Q: What does HSE06 give for Pt2Mg3 (P-3m1)?
A: The cell volume per atom is 18.5 Å3/atom.

Q: What does HSE06+D3 give for ordered GaSe0.25S0.75 (Pm)?
A: The ΔE relative to the Cm configuration is -0.096 meV atom⁻¹.

Task: estimate the PBEsol result for LaScGeN2O2 (P3m1).
Answer: cell volume per atom 15.4 Å3/atom

Q: What does HSE06 give for TiNbZn4 (F-43m) (-4.5% biaxial strain in the (001) plane)?
A: The calculated energy gap is 0.00 eV.